First-principles data

otherwise H-covered Si(001)-2×1, reaction SiH3* + H* → SiH2* + H2(g) (elimination from an adsorbed fragment; the group's H leaves with the other site's H, and its Si atom bonds to that site) at neighbouring atoms of two dimers in one row (Si-SiH3 and Si-H), 2.36 nm² cell
functional: HSE06-D3(BJ)//r2SCAN+rVV10
remark: not checked against measurements
forward reaction barrier, Ea,fwd: 3.14 eV
reverse barrier from the adsorbed products: 1.92 eV

amorphous SiO2 with a methylated surface, used as a model of SiOCH, having 2.8 Si-CH3 and 1.4 OH per square nanometer, reaction O-H* + benzaldehyde → O-(benzaldehyde·H)*, 1.45 nm² cell
functional: HSE06-D3(BJ)//r2SCAN+rVV10
remark: r2SCAN+rVV10 missed its lab check on barriers; a lower, reacted state exists; one patch of a glass that a learned potential made; the slab may have a lower form
ETS − EIS, with the adsorbed state as initial state (IS): 1.65 eV